compound, case, functional, remark, result
(100)-(2×1) Si₀.₅Ge₀.₅ with one H on each dimer atom, "etch step (*Si)SiF3 + HF(g) + H2O(g) → *SiH + H2O(g) + SiF4(g) (HF breaking the last Si-Si back bond, with H2O as the proton's relay; once the site has reacted with 2 HF), starting bonds around one Si of the site, in Å: r(Si–F) = 1.58, 1.59 and 1.59, r(Si–Si) = 2.33, lateral cell area 1.22 nm²", RPBE//r2SCAN+rVV10, r2SCAN+rVV10 missed its lab check on barriers; one random arrangement of the alloy, "activation energy E_a, referenced to the adsorbed state 1.56 eV; E_TS relative to the separated reactants 1.27 eV; reverse barrier height referenced to the adsorbed products 2.88 eV"
wurtzite AlN containing 16.7 at.% lutetium relative to total cations, "(0001) film, biaxial strain ε = +2%, one quasi-random cation arrangement in an Al₄₀Lu₈N₄₈ cell", r2SCAN+rVV10, -, average QTAIM atomic charge of Al 2.49 e; average QTAIM atomic charge of Lu 1.95 e; average QTAIM atomic charge of N -2.40 e